We ran RPBE on r²SCAN geometries on the coherent twin interface on the (111) plane in Al (No. 225) (remark: not checked against measurements) and found that its planar fault energy is 51.8 mJ/m².